Within r2SCAN+rVV10, ordered Mg0.6Hg0.4Se in I-4m2 is found to have a calculated band gap of 0.98 eV.